According to r²SCAN+rVV10, monoclinic PuLiK2Cl6 (P21/c) has an electron m* (∥ b) of 36 m_e and an effective mass of electrons at an angle of 19° to the normal of the (100) plane of 45 m_e.

According to r²SCAN, orthorhombic VBiCa2O6 (Cmc21) has an a-axis electron effective mass of 7.2 m_e, an electron effective mass along c of 17 m_e and an electron m* (∥ b) of 44 m_e.